Within GGA-PBEsol, the (010) surface of In2Ga2AlP5 (space group Cm) (7.9 Å film) is found to have an electron affinity of 4.17 eV. Within r²SCAN, the (001) face of Ti-Pd compound Ti2Pd3 (space group Cmcm) (6.9 Å thick) (remark: doubtful: it includes the strain energy of another functional's geometry) is found to have a surface energy of 1.67 J/m2. Within r²SCAN, Ba3SrTaNbO9 (space group P3m1) (remark: doubtful) is found to have a hole mass (harmonic mean over directions) of 1.871 m_e. Within MACE-MPA-0 (machine-learned potential), Pt substituting for Ni (6-fold site) in HfNi5 (space group F-43m) (1 in 20) is found to have a substitution energy of -0.38 eV. The (110) face of iron boride (FeB) (space group I4_1/amd) (6.2 Å thick) was studied in GGA-PBEsol, where its mean distance to the nearest neighbour equals 1.900 Å, its distance between the film's outermost nuclei equals 5.012 Å and its shortest distance between two atoms equals 1.747 Å. The (110) surface of Hf2CN (space group P4/mmm) (9.2 Å film) was studied in GGA-PBE, where its density of states within about 0.2 eV of the Fermi level equals 0.188 states/eV per atom. Within DFT-LDA, a two-dimensional (2D) nanosheet of As4S3Se3 (space group Cm) (2L) (remark: doubtful) is found to have an electron affinity of 4.54 eV. Cd2Zn8Te3S3Se4 (space group Pm) was studied in PET-OMat-S (machine-learned potential), where its bulk modulus equals 51 GPa. Within DFT-LDA, neutral tellurium on the titanium site in TiSTe (space group P3m1) (27-atom supercell, elemental reference states) (remark: doubtful: it includes the strain energy of another functional's geometry) is found to have a formation energy of 4.54 eV. A neutral missing carbon atom (site 1 of 6) in GeSi5C6 (space group P3m1) (48-atom host supercell) was studied in r²SCAN (remark: doubtful), where its calculated widest gap near the Fermi level equals 0.771 eV and its calculated gap between filled and empty levels equals 0.090 eV. zirconium titanium nitride (Zr2TiN3) (space group Immm) was studied in GGA-PBEsol, where its density of states within about 0.4 eV of the Fermi level equals 0.385 states/eV per atom. Within PBE+D3(BJ), a neutral missing silicon atom in SiO2 (space group Fddd) (36-atom supercell, Si-rich conditions) (remark: doubtful: it includes the strain energy of another functional's geometry) is found to have a formation energy of 15.96 eV. trigonal PtBi2 (space group P31m) was studied in GGA-PBE, where its density of states within about 0.4 eV of the Fermi level equals 0.424 states/eV per atom. Within PBE+D3(BJ), chlorine replacing sulfur in TaWSSe3 (space group P3m1) (1 of 4 replaced) is found to have a substitution energy of -0.40 eV. The (11-20) surface of Na2MnN2 (space group P-3m1) (7.4 Å film) was studied in GGA-PBEsol, where its surface energy equals -0.17 J/m2. A sheet of CuClBr (space group Cm) (2 layers) was studied in PBE+D3(BJ), where its calculated band gap equals 0.00 eV. Neutral interstitial carbon in L12 MnNi3 (space group Pm-3m) (32-atom supercell, Ni-rich conditions) was studied in MACE-MPA-0 (machine-learned potential), where its formation energy equals 0.06 eV. Pb substituting for Sn (next to 4 Sn) in SiSn (space group P3m1) (1 in 12) was studied in GGA-PBEsol, where its substitution energy equals 0.50 eV. Within GGA-PBE, sulfur replacing chlorine in BaPCl (space group Cc) (-3% biaxial strain in the (001) plane (indexed on the ordered cell), 12.5% S doping) is found to have a calculated gap between filled and empty levels of 0.180 eV. Within r2SCAN+D3(BJ)-ATM, the (110) surface of MoRu (space group Pm-3m) (13.2 Å film) is found to have a work function of 4.69 eV. Within DFT-LDA, a (11-20)-oriented hexagonal WN surface (space group P-6m2) (5.7 Å thick) is found to have a work function of 4.70 eV. In experiments on WN (phase not stated), the work function is 5 eV. Within PW91, the (100) surface of LiAl3 (space group I4/mmm) (12.1 Å film) is found to have a density of states within about 0.2 eV of the Fermi level of 0.357 states/eV per atom. Within r2SCAN+rVV10, the (10-10) surface of SiC (space group P63/mmc) (5.0 Å film) (remark: doubtful: it includes the strain energy of another functional's geometry) is found to have a surface energy of 3.17 J/m2. As measured, SiC (phase not stated) has a mean surface energy of 2.8 J/m² (ceramic). Na2SbPN4 (space group I-4) was studied in DFT-LDA, where its electron effective mass equals 0.42 m_e.